DFT results

* tetragonal MgLaPd2Zn (space group I-4m2), neutral vacancy on the Mg sublattice, 25-atom host supercell, chemical potentials taken from the elemental phases: hybrid DFT (HSE06) (remark: doubtful: it includes the strain energy of another functional's geometry) defect formation energy 1.46 eV
* AgBiSBr2 (space group Cmcm): HSE06+D3(BJ) theoretical largest energy gap near the Fermi level 1.342 eV, theoretical E_gap (HOMO-LUMO) 1.342 eV
* tetragonal Fe5Co2Pt2Ni (space group P4mm): PBEsol+DMFT largest persistent d-electron local moment in the paramagnet 2.738 μB, maximum short-time (τ = 0) d-shell moment 2.913 μB
* monoclinic PtPd2Te4Se2 (space group Cm), Cl on the Se site (next to 3 Pd), 1-in-6 replacement: hybrid DFT (HSE06) (remark: doubtful: the average over energy may be far from the value at the Fermi level itself, and can even change the other way) density of electronic states g(E) within roughly 0.4 eV on either side of the Fermi level 0.267 states/eV per atom
* trigonal Mg2Ti4CN (space group P-3m1): PET-MAD-S 1.6 (machine-learned potential) volume per atom 14.8 Å3/atom
* tetragonal Zr2Pd9Al (space group P4/mmm), neutral Al-on-Pd antisite defect (site 3 of 4), 24-site supercell: DFT (r2SCAN) density of electronic states g(E) within roughly 0.4 eV on either side of the Fermi level 0.432 states/eV per atom
* MgCuAs (space group P3m1): DFT (PBEsol) (remark: doubtful: the average over energy may be far from the value at the Fermi level itself, and can even change the other way) density of electronic states g(E) within roughly 0.4 eV on either side of the Fermi level 0.153 states/eV per atom
* orthorhombic MnCuPt8Pd6 (space group Cmmm): vdW-DF2 magnetic moment 0.28 Bohr magnetons per atom